First-principles data

ωB97M-V/SMD//B3LYP-D4 gives the aqueous Al(OH)2(H2O)-AsH2 + H3PO4 reaction (Al–As cleavage, AlAs cluster model) (3 further explicit waters, etchant at 1 mol/L, a path on which the metal first binds the new group) (remark: this method missed its lab check; the metal has fewer neighbors than in many solids, so may react far more easily than its film; the metal may hold too few waters; ωB97M-V's barriers on metals are below measured ones) a Δ‡G at 25 °C (greatest increase from the reactants or any preceding local minimum) of 56.1 kJ mol⁻¹ and a log10 of the reaction rate per bond in 1/s from the Eyring equation at 25 °C with 1 M etchant of 3.0.
PBE0-D3(BJ)/SMD//B3LYP-D4 gives the aqueous oxidation of the Si-Si bond of SiH(OSiH3)2-SiH3 (a cluster model of silicon's native oxide) by H2O2 with F⁻ (3 further explicit waters, etchant at 1 mol/L, its parts already together, multistep oxidation) (remark: this method missed its lab check) a Δ‡G at 25 °C (greatest increase from the reactants or any preceding local minimum) of 64.5 kJ mol⁻¹ and a log10 of the reaction rate per bond in 1/s from the Eyring equation at 25 °C with the preassociated etchant complex at 1 M of 1.5.